Co (P63/mmc), randomly placed P atoms on Co sites, 6.2 per 100 lattice sites, begun with parallel moments, atoms at rest, averaged over directions
functional: PBEsol + Kubo-Greenwood
remark: not checked against measurements; functionals differ widely on it
spin-resolved residual resistivity for spin aligned with the starting magnetization: 65 μΩ cm
spin-resolved residual resistivity for spin opposite to the starting magnetization: 140 μΩ cm